Computed values

crystal & space group & system & method & remark & pair interaction energy E_int (negative values indicate attraction) [eV] \\
\hline
K9Ba9Sb8Te & P1 & middle pair & r²SCAN+rVV10 & - & 0.122 \\
CdIn5Al2Sb8 & I-4 & far pair & DFT-HSE06 & doubtful: it includes the strain energy of another functional's geometry & -0.008 \\
Ca5LaAg4Ga2 & Cmmm & close pair & TM & doubtful: it includes the strain energy of another functional's geometry & -0.001 \\
Ga19Pb2N9P12 & P1 & short dopant–dopant distance & vdW-DF2 & doubtful: it includes the strain energy of another functional's geometry & -2.341 \\
Nb2Mo16C9 & C2/m & short dopant–dopant distance & DFT-HSE06 & doubtful: it includes the strain energy of another functional's geometry & 0.083 \\
Ga2Al5SiP2Sb6 & Cm & short dopant–dopant distance & PET-OMat-S (machine-learned potential) & - & 0.213 \\
Ta3Mo3S5NSe6 & - & nanosheet, two solute atoms far from each other & SevenNet-l3i5 (machine-learned potential) & - & 0.073 \\
Cu4Al7NiO16 & P2/m & two solute atoms far from each other & optPBE-vdW & doubtful: it includes the strain energy of another functional's geometry & -0.095 \\
Sr9Al8SnSi18 & P1 & middle pair & SOGGA11 & doubtful: it includes the strain energy of another functional's geometry & 0.081 \\
In15Ga9Te12As2Se10 & Cm & two solute atoms far from each other & MACE-MPA-0 (machine-learned potential) & doubtful: it includes the strain energy of another functional's geometry & 0.025 \\
Cd6Zn2S2AsSe5 & P3m1 & two solute atoms far from each other & SevenNet-0+D3(BJ) (machine-learned potential) & - & 0.152 \\
Cd2Sn4Zn2O7N & P1 & short dopant–dopant distance & rVV10 & doubtful: the reference from which the result counts may be unsound & 0.094 \\